Simulation summary

r2SCAN+rVV10 gives WF6 on AlN(10-10) (F on every top Al, H on every top N, one each) (molecularly adsorbed at 1.08 per nm²) (remark: not checked against measurements) an E_ad (negative values indicate attraction to the surface) of -0.48 eV.
HSE06 ΔSCF on r2SCAN+rVV10 geometries predicts that a C atom (in C3H7O; bonded to H, O and 2 C) of reacted iPrOH (split into C3H7O (on Ga) and H (on N)) on pristine GaN(10-10) (θ = 1.01 nm⁻²) (remark: its lab check passed, but had no case like this; other products may be lower) has a C 1s binding energy (referenced to the vacuum level of the adsorbate-free surface, calibrated to one measured line) of 290.55 eV.
HSE06 predicts that a complex of a Sc substitutional on Si and antisite C on the Si sublattice in 4H-SiC (4H polytype, charge 0, spin 1/2, on the hexagonal site of Si and the quasi-cubic site of Si, about Cs symmetry, nucleus: C with 4 Si at 1.88 Å, 2.9 Å from the atom with the most spin, mean of 2 alike) has a smallest-magnitude principal component of the carbon-13 HFC tensor of 13.5 MHz, an A(¹³C) principal value (second largest in magnitude) of 13.8 MHz, an A(¹³C) principal value (largest in magnitude) of 28.6 MHz and a core contribution to A_iso(¹³C) of -5.03 MHz.
r2SCAN predicts that As at the Σ3 (110) twist grain boundary in bcc Mo (one solute atom per 0.84 nm²) (remark: only its sign was checked against measurements) has a solute-induced change in the work of separation per solute atom in the Rice-Wang model, solute staying where cleavage leaves it (negative = embrittling) of -1.95 eV and a ΔW_sep per unit area, no solute redistribution after cleavage of -0.37 J m-2.
r2SCAN predicts that Zn-substituted polar orthorhombic ZrO2 with Zn on 3.12% of cation sites and 1.56% of the O sites vacant to compensate it (film orientation (001), biaxial strain -2%, one Zr31ZnO63 SQS, switching path: uniform, polar ↔ spacer layer swap) (remark: the same calculation in r2SCAN+rVV10 missed its lab check; real films switch at far lower fields) has a theoretical intrinsic coercivity from the steepest slope of the polarization-reversal path, forward of 9.3 MV/cm and an intrinsic coercive field for backward switching, from the steepest slope of the energy path of 7.1 MV/cm.
r2SCAN+rVV10 predicts that an N atom (bonded to 2 C and Zr, and to Hf of the surface; N-C 1.46 to 1.48 Å, N-Zr 2.37 Å, N-surface Hf 2.37 Å) of intact adsorbed ZrCp(NMe2)3 on clean (-111)-oriented monoclinic HfO2 surface (θ = 0.76 nm⁻²) has a vertical distance above the highest heavy atom of the adsorbate-free surface of 1.1 Å.
r2SCAN on r2SCAN+rVV10 geometries gives reacted SiH3(NiPr2) (split into C6H14NSi (on N and Si), H (on Si) and 2 × H (on N)) on pristine β-Si3N4(0001) (θ = 0.67 nm⁻²) (remark: the surface is metastable, as it has a lower form; other products may be lower) a vacuum level (VL) shift due to the adsorbate, referenced to the adsorbate-free surface of -0.65 eV.
HISS predicts that a Sn substitutional on La in hexagonal La2O3 (total magnetic moment 1 μB for q = 0 and 0 μB for q = -1) (remark: one charge is never the lowest (negative U); the host also self-traps holes; such values missed their lab check) has an emission FWHM at 0 K for hole capture in charge state -1 of 0.53 eV.
r2SCAN with half a core hole gives an O atom (of a hydroxyl; neighbours Ga at 2.04 Å (which has 5 O), Zn at 2.17 Å (6 O), In at 2.36 Å (5 O); H at 0.972 Å; 0.97 Å from the defect) at interstitial H (charge +1; as a hydroxyl; nearest metals Ga at 2.5 Å, In at 2.5 Å, Ga at 2.8 Å, Zn at 2.9 Å and In at 2.9 Å) in amorphous In-Ga-Zn oxide (In:Ga:Zn = 2:1:3) (1 eV broadening, energy scale calibrated to ZnO's measured peak) (remark: not checked against measurements; a learned potential made the glass) a cross section at the 1st of 3 maxima in the O K-edge NEXAFS spectrum of 0.67 Mb, a σ_peak (O K-edge, 2nd of 3 peaks) of 1.33 Mb and an O K-edge XANES intensity at the top of peak 3 of 3 (as a cross section) of 0.91 Mb.
HISS predicts that an O dangling bond (backed by one Si) with added F near the interface of SiO2 on Si0.75Ge0.25(001) strained to Si (a-SiO2 side of interface 1, d = 5.4 Å) (remark: one site in one model; the site was built around H, so may be tight; a lower structure may be missing; the passivant doesn't stay bonded at the defect; the defect moves or rebonds away from this site; not checked against measurements) has a passivation energy referenced to molecular F2 (negative = exothermic, E_F at mid-gap of Si0.75Ge0.25) of -1.71 eV and a HF-based passivation reaction energy with 1/2 H2 by-product (negative if exothermic), Fermi energy at mid-gap of Si0.75Ge0.25 of 1.33 eV.
DD-r2SCAN predicts that an Ag substitutional on Si in quartz (SiO2) [P3_221, no. 154] (total magnetic moment 2 μB for q = +1 and 1 μB for q = 0) (remark: the same atoms are lower as another defect) has a generalised configuration coordinate offset ΔQ between the +1 and 0 charge states of 3.82 amu^½ Å and a largest atomic displacement between the +1 and 0 charge states of 0.28 Å.
transition-state theory with Eckart tunneling on PBE0-D3(BJ)//ωB97X-D3(BJ) predicts that the gas-phase ligand exchange HfF4 + SiH(CH3)3 → HfHF3 + SiF(CH3)3 (remark: not checked against measurements) has a log10 k_HPL at 100 °C (k in cm³/molecule/s) of -25.4, a log10 k_HPL at 200 °C (k in cm³/molecule/s) of -23.1, a log10 k_HPL at 300 °C (k in cm³/molecule/s) of -21.6 and a log10 k_HPL at 400 °C (k in cm³/molecule/s) of -20.5.
rev-vdW-DF2 predicts that an ordered monolayer of the phosphonic acid C8H19O3P (R-PO(OH)2 → RPO3* + H2, R = octyl) on bare Ni(111) substrate (coverage 3.85 molecules nm⁻², 1 per surface cell) (remark: this kind of calculation missed its lab check; such changes were mostly too negative) has a work function change upon coating of -0.72 eV.
r2SCAN molecular dynamics predicts that a recoiling W atom in WS2 (2H polytype, bonded to 6 S, 150-atom cell at 0 K, at r2SCAN+rVV10's lattice, kicked about 3° off [-1010], 38° from pointing at a bonded neighbour, on a line that passes 1.5 Å from the S atom 1.9 Å ahead, one trajectory after a recoil of 32.6 eV) (remark: may be off, as a trajectory didn't conserve energy well) has a potential energy relative to the perfect crystal at 97.92 fs of 25.83 eV, a potential energy relative to the perfect crystal at 139.74 fs of 23.60 eV, a potential energy relative to the perfect crystal at 208.82 fs of 23.91 eV, a potential energy relative to the perfect crystal at 312.97 fs of 21.25 eV, a potential energy relative to the perfect crystal at 472.44 fs of 19.68 eV and a potential energy relative to the perfect crystal at 706.75 fs of 19.10 eV.
r2SCAN + T-matrix gives the arsenic monovacancy (V_As) in zinc-blende InAs [F-43m, no. 216] (charge state +1) (remark: not checked against measurements; the defect's scattering is probably a little low; a charged defect's resonance can depend on the cell's size; the host's gap nearly or wholly closes in this functional; a lower structure may have been missed; this charge state may not be the stable one) a lowest phonon resonance frequency (sharp or broad resonance) in the scattering phase shifts of 1.1 THz.
B3LYP-D4/C-PCM predicts that the intermediate in the aqueous cleavage of the Si-Si bond of Si(SiH3)F2-SiH3 (a cluster model of silicon) by OH⁻ (1 further explicit water, etchant at 1 mol/L, associative path; at this point: adduct) has a silicon–silicon separation along the bond to the leaving group of 2.358 Å, a Si-O bond length (entering group) of 1.690 Å and a bond angle between the newly attached and departing groups of 119 deg.
RPBE//rev-vdW-DF2 predicts that SiHCl2 adsorbed on Co/Si-terminated CoSi(100) precovered with 3.4 CO per nm² (1.17 nm² cell) (remark: the same calculation in rev-vdW-DF2 missed its lab check on clean surfaces) has a formation energy relative to HCl(g), SiH4(g) and H2(g) of -1.83 eV and a change in adsorption energy relative to the clean surface (positive = weaker binding) of 0.18 eV.
transition-state theory on PBEsol with r2SCAN+rVV10's prefactor predicts that a stepped Ir(100) surface with a single W adatom at a close-packed step (remark: the same calculation in r2SCAN+rVV10 missed its lab check on barriers; the adatom is metastable, as it's lower once it enters or rearranges the surface) has an intralayer hop rate per path on the terrace, 25 °C of 5.3e-17 s⁻¹, an intralayer hop rate per path on the terrace, 100 °C of 3.1e-11 s⁻¹, an intralayer hop rate per path on the terrace, 250 °C of 0.00011 s⁻¹ and an intralayer hop rate per path on the terrace, 400 °C of 0.49 s⁻¹.
PBEsol on rescaled r2SCAN geometries predicts that a suspended (001)-oriented film, 1.17 nm in thickness, of TaAs [I4_1md, no. 109] (8-atomic-layer asymmetric slab, ordered F adsorption on the Ta-terminated top side at 8.4 × 10¹⁴ atoms/cm², 300 K, conduction along the low-conductance in-plane <100> axis) (remark: not checked against measurements) has a ballistic conductance normalised to width of 3.56 G₀/nm, an area-specific ballistic conductance G_bal/A of 0.237 ×10¹⁵ S/m², a ballistic conductance per unit area relative to bulk of 5.85 and a relative conductivity σ/σ_bulk (constant-τ approximation, same τ for both) of 3.85.
HSE06 gives interstitial H near the a-La2O3/a-HfO2 interface (located 5.3 Å from interface 2 within a-La2O3, at q = +1 bonded to 1 La + 1 O, at q = -1 bonded to 3 La, E_F at the amorphous La2O3 VBM, vs molecular H2) (remark: one site in one model; includes a wider rearrangement of the stack; not checked against measurements) a formation energy of the defect with charge q = -1 of 2.80 eV.
PBEsol predicts that Au migration by the interstitial mechanism in CuAu-I ordered InGaAs2 [P-4m2] (an ordered alloy, path: the lowest for long-range travel within one plane, charge +1) (remark: a rival form or path lies close; not checked against measurements) has a migration volume ΔV_m = ∂E_m/∂P of -6.4 Å³, a biaxial strain sensitivity of the activation energy for migration, (001) plane, tension positive of 51 meV/%, a (∂E_m/∂ε)_min over orientations, uniaxial stress along [100] in the tetragonal setting, tension positive of -20 meV/% and a maximum strain derivative of the migration barrier over orientations, for tensile strain under uniaxial stress along [100] of the tetragonal cell of 67 meV/%.
r2SCAN predicts that O on F's site next to O on F's site in CaF2 [Fm-3m] (charge +1, D2h symmetry) has an oxygen–oxygen bond distance in the defect centre of 1.341 Å and a net spin magnetic moment of 1 μ_B.
PBEsol predicts that the band of the symmetric Ge-H stretch of GeH3 bonded to Ge (one mode per cell) at the reacting site after the step Ge2H6(g) → Ge2H5* + H* (at two bonded surface atoms (bare Si and bare Si)) on otherwise H-covered Si(110) (1.3 nm² cell) (remark: not checked against measurements; the product may have lower forms) has a surface-normal component of the infrared intensity per cell of 41 km/mol.
PBE0-D3(BJ)/SMD//B3LYP-D4 predicts that the aqueous oxidation of the Si-Ge bond of SiH3-GeH3 (a cluster model of SiGe) by ClO⁻ (3 further explicit waters, etchant at 1 mol/L, one-step oxidation) (remark: this method missed its lab check) has a relative Gibbs energy of the pre-reactive complex (25 °C, separated reactants as zero) of 27.1 kJ mol⁻¹, a Gibbs energy of the transition state relative to the separated reactants (Si-O forms, Ge-O forms, Si-Ge breaks and O-Cl breaks, 25 °C) of 54.0 kJ/mol and a ΔG(separated reactants → product complex) at 25 °C of -364.2 kJ mol⁻¹.